Simulation summary

NbCr2/InGaP2(001) Schottky contact / r2SCAN with HSE06 band edges (remark: this method failed its lab check) / n-type SBH 0.62 eV / p-type SBH 1.12 eV
orthorhombic Sr2SnS4(100) covered by hexagonal AuSn(10-11) / r2SCAN+rVV10 with HSE06 band edges (remark: this method failed a lab check: a barrier's change between two metals on one substrate) / n-type SBH 1.11 eV / p-type SBH 2.47 eV